optB88-vdW//rev-vdW-DF2 gives the (CH3)2NNH2* → CH3N(CH2)NH2* + H* step on the (0001) facet of Ru precovered with 1.3 DMBD per nm² (1.59 nm² cell, dmbd: 2,3-dimethylbutadiene) (remark: the same calculation in rev-vdW-DF2 missed its lab check on clean surfaces' barriers; any barrier to entering the layer is left out) an apparent activation barrier, referenced to the gas-phase reactant of -0.78 eV.